Calculated properties

## the gas-phase ligand exchange ZnH(C2H5) + SiH4 → ZnH2 + SiH3CH2CH3
CCSD(T)//ωB97X-D3(BJ) results
remark: not checked against measurements; its basis overbinds saddles with such heavy atoms, so the barrier is probably too low
activation enthalpy at 298 K (from separated reactants, singlet path): 122.9 kJ/mol

## SnGeSeTe monolayer of the SnS structure type whose top side carries Ge and Te and whose bottom side carries Sn and Se, relaxed from a polar initial structure
PBEsol with spin-orbit coupling results
remark: not checked against measurements
calculated band gap: 0.5 eV

## 4H-SiC (space group P63mc), O on C's site next to Sc on Si's site, on the hexagonal site of C and the quasi-cubic site of Si, net spin 0 μB at charge +1 and 1 μB at charge 0
DFT (r2SCAN) results
remark: from an extrapolated curve; such values missed their lab check
relaxation energy (charge 0, from the geometry of charge +1): 0.83 eV
Huang Rhys factor (charge 0, from the geometry of charge +1): 20

## one H atom captured in an O vacancy in a-InGaZnO_x (In:Ga:Zn = 3:1:1), total charge -1, r(H–Ga) = 1.79 Å, r(H–In) = 1.80 Å, r(H···O) = 2.50 Å to the nearest O
DFT (r2SCAN) results
remark: a learned potential made the glass; this method's wavenumbers just missed their lab check
highest harmonic wavenumber of H: 1629 cm-1
Bader charge of H: -0.44 e

## rhombohedral Bi2Te3 (space group R-3m), Zn on Bi's site
HSE06 + a hydrogenic model with r2SCAN's band mass results
remark: spin-orbit coupling matters here, and is left out; this method missed its lab check
transition level above valence band (0/-1): 0.00 eV
transition level below conduction band (0/-1): 0.86 eV

## CH3OH* → CH2OH* + H* on Ir(111) already carrying 2.9 × 10¹⁴ PF3/cm², periodic surface cell of 1.03 square nanometres
r2SCAN+rVV10//rev-vdW-DF2 results
remark: the same calculation in rev-vdW-DF2 missed its lab check on clean surfaces' barriers; any barrier to entering the layer is left out
energy of the transition state relative to the gas-phase reactant: -0.15 eV

## near-interface H interstitial at coherently strained Al0.5Ga0.5N on GaN(0001), 5.1 Å into the GaN from interface 2, the N face, (000-1), of GaN against Al0.5Ga0.5N, bonded to 1 N at charge +1, bonded to 3 Ga at charge -1, Fermi level at the VBM of GaN, against H2 molecules
hybrid DFT (HSE06) results
remark: one site in one model; not checked against measurements
formation energy (charge 0): 3.02 eV
formation energy (charge -1): 5.03 eV

## gaseous SrF2, name: strontium difluoride
binary-encounter-Bethe (BEB) theory on G0W0 levels//ωB97X-D3(BJ) results
remark: not checked against measurements
total electron-impact ionization cross section at 12 eV: 0.0262 Å²
total electron-impact ionization cross section at 15 eV: 0.851 Å²
total electron-impact ionization cross section at 20 eV: 2.16 Å²
total electron-impact ionization cross section at 30 eV: 3.86 Å²
total electron-impact ionization cross section at 50 eV: 5.43 Å²
total electron-impact ionization cross section at 70 eV: 5.95 Å²